{"formula": "Al3GeNa4", "sg": "Pmm2, No. 25", "xc": "DFT (PBEsol)", "calculated band gap [eV]": 0.0}
{"formula": "MgGa2SiAs4", "sg": "Ama2", "xc": "hybrid DFT (HSE06)", "energy relative to the I-42m order [meV/atom]": 42.47}
{"formula": "dimanganese trisulfide", "sg": "R-3c, No. 167", "xc": "HSE12", "largest spin moment on one atom [μB]": 3.646}
{"formula": "Cs2Cu2HfSe4", "sg": "C222, No. 21", "xc": "PET-OMat-S (machine-learned potential)", "volume [Å³/atom]": 29}
{"formula": "copper aluminium disulphide", "sg": "Cm, No. 8", "xc": "DFT (PBEsol)", "energy relative to the I-42d order [meV/atom]": 104.8}
{"formula": "CdZnTe2", "sg": "Pna21", "case": "-3.6% uniaxial strain along [001]", "xc": "bond-order (force field)", "volume [Å³/atom]": 30}
{"formula": "Co2Fe4MnPt", "sg": "I4/mmm, No. 139", "xc": "rMS-RPBEl", "density of states within about 0.2 eV of the Fermi level [states/eV per atom]": 0.545, "spin polarisation near the Fermi level [%]": -30.85, "largest spin moment on one atom [μB]": 2.836}
{"formula": "TiMnO3", "sg": "R3c", "case": "-2.4% biaxial strain in the (0001) plane, other dimensions held", "xc": "MACE-MPA-0 (machine-learned potential)", "energy relative to the unstrained cell [meV/atom]": 17.37, "mean in-plane stress, positive in tension [GPa]": -10.63}
{"formula": "Cu4MnZn5", "sg": "P4/mmm, No. 123", "xc": "PBEsol+SOC", "density of states within about 0.2 eV of the Fermi level [states/eV per atom]": 0.332, "largest spin moment on one atom [μB]": 2.650, "largest orbital moment on one atom, in size [μB]": 0.013}
{"formula": "Fe2MnSi3", "sg": "Cmmm, No. 65", "xc": "r2SCAN+rVV10", "magnetic moment [μB/atom]": 0.8}
{"formula": "AlPd6Sb", "sg": "Amm2, No. 38", "xc": "DFT (LDA)", "remark": "doubtful: it includes the strain energy of another functional's geometry", "formation energy [eV/atom]": -0.5}
{"formula": "Co7Rh5", "sg": "P3m1, No. 156", "xc": "DFT (PBEsol)", "density of states within about 0.4 eV of the Fermi level [states/eV per atom]": 1.208, "spin polarisation near the Fermi level [%]": -11.01, "largest spin moment on one atom [μB]": 1.912}
{"formula": "InPd6Sb", "sg": "P4/mmm, No. 123", "xc": "WC", "remark": "doubtful: it includes the strain energy of another functional's geometry", "formation energy [eV/atom]": -0.4}
{"formula": "MnTe8Ti", "sg": "P422, No. 89", "xc": "DFT (r2SCAN)", "density of states within about 0.2 eV of the Fermi level [states/eV per atom]": 0.425, "largest spin moment on one atom [μB]": 4.249}
{"formula": "BiGaIn4P4", "sg": "R3m, No. 160", "case": "-3% biaxial (0001) strain at constant perpendicular cell length", "xc": "DFT (r2SCAN)", "mean distance to the nearest neighbour [Å]": 2.493, "shortest distance from P to its first shell of neighbours [Å]": 2.344, "longest distance from P to its first shell of neighbours [Å]": 2.536}
{"formula": "La4O11Ta2", "sg": "P-1, No. 2", "xc": "HSE12s", "calculated band gap [eV]": 4.9}